Computed values

[r²SCAN] O vacancy in a sandwich of amorphous HfO2 between Ti3AlC(001) electrodes, in a-HfO2, 9.2 Å from the outermost atomic plane of the electrode at interface 1, coordinated by 4 Hf, 7.2×10¹³ cm⁻² (remark: one site in one model; the oxide holds a little charge at the Fermi level): formal charge state of the defect at the electrode's EF = 0.00 e
[HSE] N substituting for O in a TiN(001)/monoclinic ZrO2(010)/TiN(001) stack carrying 5.5 extra O atoms per nm², in monoclinic ZrO2, 10.0 Å from the outermost electrode layer at interface 1, site with 3 Zr nearest neighbours, areal density 9.2×10¹³ cm⁻² (remark: one site in one model): formal charge state of the defect at the electrode's EF = -1 e, electrons donated by the defect to the electrode (Bader) = -0.37, shortest bond distance from the N atom, to a neighboring Zr = 1.98 Å, Q_Bader(N) = -1.64 e
[HSE] interstitial O in a stack of monoclinic HfO2(010) between Mo(110) electrodes with 5.6 more O per nm², sheet concentration of 9.4×10¹³ cm⁻² in monoclinic-phase HfO2, located 6.4 Å from the electrode's outer atomic plane at interface 1 (remark: one site in one model; the defect moves or rebonds away from this site): formal charge state of the defect at the electrode's EF = -2 e, electrons donated by the defect to the electrode (Bader) = -0.85, shortest bond distance from the O atom, to a neighboring Hf = 2.05 Å, Q_Bader(O) = -1.35 e
[HSE] Al-substituted Hf site in an a-HfO2 layer stack contacted by TiN(001) electrodes, in a-HfO2, 8.8 Å from the outermost atomic plane of the electrode at interface 2, coordinated by 6 O, 8.6×10¹³ cm⁻² (remark: one site in one model): formal charge state of the defect at the electrode's EF = -1 e, electrons donated by the defect to the electrode (Bader) = -0.45, shortest bond distance from the Al atom, to a neighboring O = 1.88 Å, Q_Bader(Al) = 2.58 e
[LAK] vacant O site in a stack of non-crystalline HfO2 between W(110) contacts, in a-HfO2, 7.4 Å from the outermost atomic plane of the electrode at interface 1, coordinated by 3 Hf, 8.8×10¹³ cm⁻² (remark: one site in one model; only metastable here): formal charge state of the defect at the electrode's EF = 2 e, electrons donated by the defect to the electrode (Bader) = 0.75